Computed values

formula  symmetry  method  remark  ΔH_f [eV per atom]
ZnBAsO₅  P3₁21, #152  MACE-MPA-0 (machine-learned potential)  -  -1.67
Nb₄Sc  C2/m, #12  MACE-MPA-0 (machine-learned potential)  -  0.07
PdSi₃  Pmmn, #59  PET-OMat-S (machine-learned potential)  -  0.02
InPt₂La₂  P4/mbm, #127  r2SCAN meta-GGA  -  -1.17
Sn₃Hf₃S₂Se₁₀  Cm, #8  r2SCAN+D3(BJ)  -  -0.98
Pt₂Hf₃Mg  P4/mmm, #123  DFT-LDA  doubtful: it includes the strain energy of another functional's geometry  -0.58
1T-platinum(IV) selenide  -  TM  doubtful: it relaxed to a cell whose proportions differ from the given one's by over 8%  -0.36
PbZr₂La  Cmcm, #63  HSE06 hybrid DFT  -  -0.45